Y-Hf-Cu compound YHfCu10 (space group Pmmm), neutral Hf_Cu defect (site 3 of 5), supercell size: 24 atoms, reference: pure elements / LDA (remark: doubtful: it includes the strain energy of another functional's geometry) / formation energy: 0.26 eV
W2Mo2GeSi7 (space group Cm), neutral V_Mo defect, supercell size: 36 atoms, reference: pure elements / PET-OMAD-S (machine-learned potential) / formation energy: 3.73 eV
Fe2Si3 (iron silicide) (space group P-3m1), neutral Si_Fe defect, 30-atom supercell, Si-rich conditions / MS2 (remark: doubtful: it includes the strain energy of another functional's geometry) / formation energy: 0.91 eV
ZrAuInSn (space group Pmmm), neutral Zr-on-Sn antisite, 32-atom cell, from the pure elements / HSE06 (remark: doubtful: it includes the strain energy of another functional's geometry) / formation energy: -0.33 eV
Ba2NiTe4O10Cl2 (space group P-1), neutral V_Te defect (3-fold site), supercell size: 38 atoms, reference: pure elements / N12 (remark: doubtful: it includes the strain energy of another functional's geometry) / formation energy: 5.75 eV
Cd4ZnS4Te (space group Imm2), neutral V_S defect (site 4 of 4), supercell size: 30 atoms, reference: pure elements / LDA (remark: doubtful: it includes the strain energy of another functional's geometry) / formation energy: 4.08 eV
ordered Zr3In0.75Ga0.25 (space group P4/mmm), neutral V_In defect (site 1 of 2), supercell size: 32 atoms, reference: pure elements / PET-OMat-S (machine-learned potential) / formation energy: 3.29 eV
Cu2AsO4 (space group I41/amd), neutral Cu vacancy, 28-atom cell, from the pure elements / HSE06 (remark: doubtful: it includes the strain energy of another functional's geometry) / formation energy: -0.85 eV
In5GaSb6 (indium gallium antimonide) (space group P2), neutral V_In defect (site 3 of 3), supercell size: 24 atoms, reference: pure elements / vdW-DF3-opt1 (remark: doubtful: it includes the strain energy of another functional's geometry) / formation energy: 2.23 eV
Ti3Ir2Zn3 (space group P-62m), neutral Ir-on-Ti antisite, 24-atom cell, from the pure elements / r2SCAN / formation energy: 1.03 eV
Ba-Pt-Sn compound Ba3Pt7Sn2 (space group C2/m), neutral Ba_Pt defect (6-fold site), supercell size: 36 atoms, reference: pure elements / PBEsol / formation energy: 2.02 eV
InAl2Sb3 (indium aluminum antimonide) (space group Pm), neutral V_In defect (site 1 of 2), supercell size: 24 atoms, reference: pure elements / r2SCAN / formation energy: 2.79 eV